DFT results

Crystal & Space group & Method & DOS within ~0.2 eV of E$_F$ [states/eV per atom] \\
\hline
orthorhombic zirconium disilicide & Cmcm & DFT-r2SCAN & 0.210 \\